Computed values

According to DFT-r2SCAN, a Pd2Se(110) slab in C2/c, monoclinic (outermost layer Se, subsurface Pd) has a half the trace of the surface stress tensor (tensile positive) of 1.9 N/m.

At the DFT-r2SCAN level, a cubic V3Si(100) slab (outermost layer a half-occupied layer of V, subsurface V2Si) shows a half the trace of the surface stress tensor (tensile positive) of 2.5 N/m.

At the DFT-r2SCAN level, an A15 V3Co(100) slab (outermost layer a half-occupied layer of V, subsurface V2Co) shows a half the trace of the surface stress tensor (tensile positive) of 3.0 N/m.

At the DFT-r2SCAN level, a PrCo2B2C(101) slab in I4/mmm, tetragonal (outermost layer a half-occupied layer of Pr, subsurface Co) shows a half the trace of the surface stress tensor (tensile positive) of -0.1 N/m.

At the DFT-r2SCAN level, a HfGe(111) slab in Fm-3m, cubic (outermost layer a half-occupied layer of Ge, subsurface Hf) shows a half the trace of the surface stress tensor (tensile positive) of 0.1 N/m.

At the DFT-r2SCAN level, a FeSi2(001) slab in P4/mmm, tetragonal (outermost layer Si, subsurface Fe) shows a half the trace of the surface stress tensor (tensile positive) of 3.7 N/m.

At the r2SCAN+U level, a Fe2GeO4(001) slab in I4_1/a, tetragonal (outermost layer a half-occupied layer of Fe2O4, subsurface Ge, Fe2O4 and Ge) shows a half the trace of the surface stress tensor (tensile positive) of 0.4 N/m.

According to DFT-r2SCAN, the (110) surface of CePt4In in F-43m (ending in half a plane of Pt over CePt2In) has a half the trace of the surface stress tensor (tensile positive) of 2.2 N/m.